DFT results

Compound	Space group	Theory	Remark	Mixing energy relative to Cd$_{4}$Zn$_{2}$Se$_{5}$Te and Cd$_{4}$Hg$_{2}$Se$_{5}$Te in the Cm structure [meV atom⁻¹]
Cd$_{4}$ZnHgSe$_{5}$Te	Cm	OFR2	doubtful: it includes the strain energy of another functional's geometry	5.247